DFT results

DFT (PBEsol) predicts that the band of the O-H stretch of OH bonded to Si (one mode per cell) at the reacting site before the step Y-O-H* + HfCl4 → Y-O-HfCl3* + HCl (earlier: YCp3 binds at O-H and loses Cp as CpH, then H2O replaces the grafted group's Cp with OH, releasing CpH (twice)) on hydroxylated (101) face of α-cristobalite SiO<sub>2</sub> with 4.9 OH nm⁻² present as single silanols (simulation cell of 1.6 nm²) (remark: not checked against measurements; one OH had gained or lost an atom beforehand, which the equation doesn't show) has an I<sub>IR</sub> per cell (E ⊥ surface) of 5.3 km/mol. r2SCAN ΔSCF on r2SCAN+rVV10 geometries gives a surface Hf atom (bonded to 5 O, and to O of the adsorbate; 1.3 Å below the adsorbate-free surface's top heavy atom) beside intact adsorbed Mo(CO)6 on bare monoclinic HfO2(001) (coverage 0.95 per nm²) (remark: its lab check passed, but had no case like this; the surface is metastable, as it has a lower form; its calibration, in a metal, may not carry over; a bond of the surface opens; less sure for a transition metal in a compound) a Hf 4f7/2 core-level binding energy (CLBE, from the surface's pre-adsorption vacuum level, aligned to one measured peak) of 22.02 eV.